First-principles data

Compound	Symmetry	System	Theory	Remark	Result
amorphous Al2O3 with 7.2 OH per nm²	-	reaction O-H* + GaMe3 → O-GaMe2* + CH4 (GaMe3 = trimethylgallium), 1.11 nm² cell	ωB97M-V//r2SCAN+rVV10	not checked against measurements; one patch of a glass that a learned potential made; the slab has a lower form	reaction energy with the products still adsorbed, referenced to the separated reactants -2.52 eV; overall reaction energy, separated reactants to separated products -2.32 eV; desorption energy of the gaseous by-product 0.20 eV
the reaction Al(C2H5)I2* → Al(C2H5)I* + I* on Al-terminated Al3Ti(110)	-	-	RPBE//rev-vdW-DF2	this method puts whole depositions too far uphill	ΔEr (each adsorbed species calculated separately) -0.12 eV
amorphous phase of In-Ga-Zn-O with 2:1:1 cation stoichiometry	-	O atom (bonded to 3 In and 1 Ga; 3.65 Å from the defect) at an O vacancy holding two H (charge +2; as one H on metal and a hydroxyl; the missing O was bonded to 3 In and 1 Zn; nearest metals Zn at 1.8 Å, In at 2.1 Å, In at 2.4 Å, In at 2.4 Å and Ga at 3.8 Å)	r²SCAN	such values missed their lab check; a learned potential made the glass	C_Q (e²qQ/h) of ¹⁷O -1.62 MHz; quadrupolar asymmetry 0.88
OH overlayer on NiSi(010) (mixed Ni/Si termination, b < a < c)	-	surface cell area 1.16 nm²	RPBE//rev-vdW-DF2	not checked against measurements; the surface itself rearranges	mean reaction energy per adsorbate for forming the adlayer from H2O(g) and H2(g), at 8.7 nm⁻² -0.75 eV; mean reaction energy per adsorbate for forming the adlayer from H2O(g) and H2(g), at 10.4 nm⁻² -0.59 eV; mean reaction energy per adsorbate for forming the adlayer from H2O(g) and H2(g), at 12.1 nm⁻² -0.47 eV
Langmuir–Hinshelwood reaction of Ta(NH)I5* with H* yielding Ta(NH)I4* and HI* on N-terminated epsilon-TaN(10-11)	-	-	harmonic transition-state theory on r2SCAN+rVV10//rev-vdW-DF2	the same calculation in rev-vdW-DF2 missed its lab check on barriers; may include the slab's own magnetism; a pose with a barely broken bond is lower; the barrier may be far too high, as the path may not begin at the reactant's lowest pose; probably too high; only an estimate, as no saddle converged	base-10 logarithm of the per-site forward rate constant in s⁻¹ at 200 °C and unit coverages -10.8; base-10 logarithm of the per-site forward rate constant in s⁻¹ at 300 °C and unit coverages -6.3; base-10 logarithm of the per-site forward rate constant in s⁻¹ at 400 °C and unit coverages -3.1
unsupported 8-cation-layer (011) slab cleaved from ferroelectric o-HfO2 (Pca21)	-	polarization along c, HCl adsorbed on both sides, 1 per side per 37 Å² surface cell	r2SCAN+rVV10	not checked against measurements; it may have no barrier to the lower form; only metastable	out-of-plane distance between metal-ion layers 1 and 2, numbered from the positively poled face 1.456 Å; out-of-plane distance between metal-ion layers 2 and 3, numbered from the positively poled face 1.961 Å; out-of-plane distance between metal-ion layers 3 and 4, numbered from the positively poled face 1.724 Å; out-of-plane distance between metal-ion layers 4 and 5, numbered from the positively poled face 1.863 Å; out-of-plane distance between metal-ion layers 5 and 6, numbered from the positively poled face 1.704 Å; out-of-plane distance between metal-ion layers 6 and 7, numbered from the positively poled face 1.903 Å
anatase-phase TiO2 in which 2 Y and 1 W replace Ti atoms in a cell of 8 formula units	-	lowest-energy configuration found, zero stress, space group P1, axes of the ideal anatase cell with a ≤ b	DFT-LDA	the same calculation in PBEsol on the r2SCAN+rVV10 structure missed its lab check; the anatase cell is partly reconstructed	high-frequency dielectric constant along a 5.52; ε∞ (E ∥ b) 5.84; optical-frequency dielectric constant for E ∥ c 5.06
(010) surface of YF3	-	reaction Y* + 3 F* + Al(CH3)3(g) → Y vacancy + YF2(CH3)(g) + AlF(CH3)2(g) at a top Y atom (originally bonded to 8 F), 1.66 nm² surface cell	ωB97M-V//r2SCAN+rVV10	r2SCAN+rVV10 missed its lab check on which materials etch	total reaction energy per atom removed 7.24 eV
a-SiO2 with a surface OH coverage of 4.1 per nm²	-	reaction [C11H19O2]* + HfCl4 → Cl* + [C11H19O2]HfCl3 at a full inhibitor layer of 2,2,6,6-tetramethyl-3,5-heptanedione (enol) (bound by Hthd + OH* → C11H19O2* + H2O; 1.4 per nm²), surface cell area 1.45 nm², p = 10 Pa	transition-state theory on rev-vdW-DF2//r2SCAN+rVV10	not checked against measurements; an unconfirmed saddle; one patch of a glass that a learned potential made; the reference layer relaxed to a lower form; the slab has a lower form; with estimated vibrations	common logarithm of the net per-site reaction rate in s⁻¹ at 150 °C, competition from other reactions ignored -18.8; common logarithm of the net per-site reaction rate in s⁻¹ at 250 °C, competition from other reactions ignored -15.5; common logarithm of the net per-site reaction rate in s⁻¹ at 350 °C, competition from other reactions ignored -13.2
the gas-phase ion-pair formation e⁻ + n-C3F7OCH3 → n-C3F7⁻ + OCH3⁺ (rearranged) + e⁻	-	parent molecule: heptafluoropropyl methyl ether	PBE0-D3(BJ)//ωB97X-D3(BJ)	not checked against measurements	Eth (thermochemical, 0 K) 9.63 eV
polar orthorhombic (Pca21) HfO2 with Sc on 6.25% of the cation sites and F on 3.12% of the anion sites	-	cell relaxed to zero stress, single Hf30Sc2O62F2 SQS, all units switched together through Pbcm, oxygen penetrating the cation planes	GGA-PBEsol	the same calculation in r2SCAN+rVV10 missed its lab check; real films switch at far lower fields	intrinsic Ec from the steepest slope of the path (forward) 17.2 MV/cm; intrinsic coercive field from the maximum slope of the switching path, backward 17.2 MV/cm
Ga2O3 with an amorphous structure	-	hydroxyl's O at an O vacancy holding two H (charge +2)	LAK ΔSCF on r2SCAN geometries	a learned potential made the glass	1-standard-deviation spread of the O 1s XPS chemical shift over 4 sites 0.25 eV
C	Fd-3m	interstitial C, charge +1, spin 1/2, about D2 symmetry, nucleus: C with 4 C at 1.50 to 1.55 Å, 3.53 Å from the atom with the most spin, mean of 4 alike	HSE	-	¹³C hyperfine tensor eigenvalue with the smallest absolute value 8.31 MHz; ¹³C hyperfine tensor eigenvalue with the second-largest absolute value 8.48 MHz; principal ¹³C hyperfine coupling constant of largest magnitude 12.0 MHz; core spin-polarisation contribution to the ¹³C Fermi contact term -0.71 MHz
clean TiN(100) surface	-	O atom (in OH; bonded to H, and to Ti of the surface; donating an H bond to O) of reacted MeSO3H (split into CH3O2S (on Ti) and OH (on Ti)), adsorption density 0.86 nm⁻²	r2SCAN ΔSCF on r2SCAN+rVV10 geometries	not checked against measurements; other products may be lower	core-level O 1s binding-energy shift (relative to O bonded to H and S in gaseous MeSO3H, after adding the adsorbate-free surface's work function) -6.73 eV; initial-state part of the O 1s shift (relative to O bonded to H and S in gaseous MeSO3H, after adding the adsorbate-free surface's work function) -3.46 eV; final-state (screening) part of the O 1s shift (relative to O bonded to H and S in gaseous MeSO3H, after adding the adsorbate-free surface's work function) -3.27 eV
wurtzite AlN alloyed with Ca and Sn at 8.33% and 8.33% of the cation sites, respectively	-	zero stress, one Al40Ca4Sn4N48 special quasirandom structure (SQS)	r2SCAN+rVV10	-	effective coordination of Al atoms 3.9; average first-shell bond length of Al 1.900 Å; effective coordination of Ca atoms 4.0; average first-shell bond length of Ca 2.240 Å; effective coordination of Sn atoms 4.1; average first-shell bond length of Sn 2.059 Å
dissociation of adsorbed WO(OH)Cl2 into adsorbed WO2Cl2 and H on W(110)	-	-	rev-vdW-DF2	this method puts whole depositions too far uphill; a pose with a barely broken bond is lower	ΔEr (each adsorbed species calculated separately) -0.72 eV
hydrogen-covered silicon (111) surface	-	reaction SiH4(g) + H* → SiH3* + H2(g) (exchange with a surface group; the molecule's Si atom gives one of its own H atoms to the leaving group, and takes the surface's) at a surface Si atom, 1.15 nm² surface cell	transition-state theory on ωB97M-V//r2SCAN+rVV10 with a CCSD(T) cluster correction	not checked against measurements	lg(r/s⁻¹) per free surface site, gas → TS, 1 Torr, 400 °C -12.1; lg(r/s⁻¹) per free surface site, gas → TS, 1 Torr, 600 °C -7.9; lg(r/s⁻¹) per free surface site, gas → TS, 1 Torr, 800 °C -5.2; lg(r/s⁻¹) per free surface site, gas → TS, 1 Torr, 1000 °C -3.3
amorphous In-Zn oxide (In:Zn = 1:2)	-	O atom (bonded to 3 In and 1 Zn; 2.65 Å from the defect) at an O vacancy holding one H (charge +1; as H on metal; the missing O was bonded to 1 In and 2 Zn; nearest metals Zn at 1.9 Å, In at 2.0 Å, Zn at 2.0 Å, In at 3.2 Å and Zn at 3.3 Å)	r²SCAN	such values missed their lab check; a learned potential made the glass	C_Q (e²qQ/h) of ¹⁷O 2.75 MHz; quadrupolar asymmetry 0.33
nitrogen incorporated in place of oxygen in an amorphous In-Ga-O network (In-to-Ga ratio of 3 to 1)	-	O site, original bond lengths 2.01 Å (Ga) and 2.07, 2.08, 2.28 Å (In)	HSE	a learned potential made the glass; not checked against measurements, and a related check on crystals missed; the RPA puts such levels lower in energy; one site in one model	trap depth Ec − Et (+/-) 0.60 eV
unsupported 8-cation-layer (101) slab cleaved from ferroelectric o-Hf0.5Zr0.5O2 (Pca21)	-	polar axis: c, ordering: alternate Hf/Zr planes, surface substitution: O → 2 F, count on each face: 3 per 37 Å² cell	r2SCAN+rVV10	not checked against measurements	mean bond length of F bound to 1 cation (at the polarization's negative face) 1.88 Å; mean Bader charge of F bound to 1 cation (at the polarization's negative face) -0.65 e; mean d(M–F_2c) at the P⁻ surface 2.12 Å; average partial charge (Bader) of F with cation coordination number 2 at the negative polar surface -0.74 e; mean d(M–F_3c) at the P⁻ surface 2.16 Å; average partial charge (Bader) of F with cation coordination number 3 at the negative polar surface -0.78 e
interstitial N at the coincidence interface of Al-terminated θ-CuAl2(001) with O-terminated α-quartz SiO2(0001)	-	one solute atom per 1.08 nm², with SiO2 strained 3.5% and -0.4% to fit a 3:5 surface-cell match at 15° rotation	GGA-PBEsol	the same calculation in r2SCAN missed its lab check; an idealized interface, with no sites tried inside the SiO2; the partner has distorted; the conductor would break within itself first; the fracture surfaces are metastable; the bare oxygen-rich face may have a lower form	Rice-Wang strengthening energy per solute atom (positive = strengthening, negative = embrittling), solute remaining on the CuAl2 surface 0.35 eV
reaction Ir(hfac)(CO)2* → Ir(hfac)(CO)* + CO* on Ir(111)	-	hfac: hexafluoroacetylacetonate	harmonic transition-state theory on rev-vdW-DF2	this method missed its lab check on barriers	log10 k_fwd (s⁻¹) at 200 °C 9.6; log10 k_fwd (s⁻¹) at 300 °C 10.3; log10 k_fwd (s⁻¹) at 400 °C 10.7; log10 of the reverse rate constant in s⁻¹ at 300 °C, per site at unit coverages 8.2; log10 of the reactive sticking coefficient at 300 °C 0.0
gaseous SbCl4⁻	-	singlet, anion of: antimony tetrachloride	ωB97X-D3(BJ)	-	min. Sb-Cl distance (centre to ligand) 2.356 Å; longest Sb(center)–Cl(ligand) distance 2.549 Å; smallest Cl–Sb–Cl bond angle 89 °; largest angle subtended at Sb by two Cl atoms 177 °
Σ29(520)[001] symmetric tilt GB in fcc Au	-	-	GGA-PBEsol	not checked against measurements; may depend on the cell's size	W_sep 1.94 J/m²
bare Cu(111)	-	Cl atom (bonded to 3 Cu of the surface) of reacted POCl3 (split into Cl2OP (on Cu) and Cl (on Cu)), coverage 1.14 per nm²	PBEsol ΔSCF on r2SCAN+rVV10 geometries	not checked against measurements; other products may be lower	Cl 2p3/2 BE shift (after adding the work function of the surface without adsorbates, reference: Cl attached to P in POCl3 vapor) -3.88 eV
tetragonal germanium oxide	-	hydrogen at the oxygen position	r²SCAN	-	Bader charge of the H atom in charge state +1 -0.48 e
bare (111)-oriented rhodium surface	-	F atom (bonded to S; one of 2 alike) of intact adsorbed SF4, adsorption density 1.01 nm⁻²	RPBE ΔSCF on r2SCAN+rVV10 geometries	its lab check passed, but had no case like this	F 1s core-electron binding energy (CEBE) from EF on a scale anchored to one measured line 684.70 eV
YAG (yttrium aluminum garnet)	Ia-3d, No. 230	tungsten at the aluminum position, lattice site of multiplicity 16 and Wyckoff letter a, bonded to 6 O, bond lengths averaging 1.92 Å	r²SCAN	the spin is unsure	unpaired electron count at charge +3 0.0; unpaired electron count at charge +2 1; unpaired electron count at charge +1 2; unpaired electron count at charge 0 3; unpaired electron count at charge -1 2; W site-projected magnetic moment inside the PAW augmentation sphere, defect charge +2 0.84 μB
zincblende SiGe	-	vacancy–hydrogen defect pair (V_{Si}–H_{i}), atomically ordered alloy, global-minimum geometry for each charge state q	HSE	not checked against measurements	lowest diagonal component of the elastic dipole tensor in its principal axes, for charge state +1 and a Fermi level at the valence band edge (positive if it swells the crystal) -5.8 eV; middle of the three eigenvalues of the elastic dipole P, charge state q = +1, Fermi level pinned at the VBM, P > 0 for expansion -5.8 eV; elastic dipole tensor, max. principal value (q = +1, EF at VBM, > 0 for expansion) 8.0 eV
an O vacancy near the interface of amorphous Al2O3 on amorphous SiO2	-	5.2 Å into the amorphous Al2O3 from interface 1, at a site bonded to 4 Al	HSE	one site in one model; the glass itself may hold the carrier; not converged with the cell's size; this method missed its lab check	thermodynamic transition level ε(0/-2) relative to the valence band maximum of amorphous Al2O3 5.05 eV; separation between the amorphous Al2O3 conduction-band edge and the 0/-2 trap level, EC − Et 0.39 eV; thermodynamic transition level ε(0/-2) relative to the valence band maximum of amorphous SiO2 5.56 eV; separation between the amorphous SiO2 conduction-band edge and the 0/-2 trap level, EC − Et 1.91 eV
NbAl3	I4/mmm	F migration by the interstitial mechanism, in the fastest direction, within the (001) plane	r2SCAN+rVV10 + harmonic transition-state theory on rescaled r2SCAN geometries and vibrations	not checked against measurements; a lower path may have been missed; the barrier differs much at the rougher settings that chose the path	log10 of the diffusion coefficient in m²/s at 100 °C -12.4; log10 of the diffusion coefficient in m²/s at 400 °C -9.8; log10 of the diffusion coefficient in m²/s at 800 °C -8.6; activation energy for diffusion from the Arrhenius slope at 400 °C 0.43 eV; log₁₀[D₀/(m² s⁻¹)] at 400 °C -6.5
CO adsorbed on bare Pt(111)	-	coverage 0.94 per nm², intact	RPBE	-	shortest adsorbate–surface C–Pt distance 2.11 Å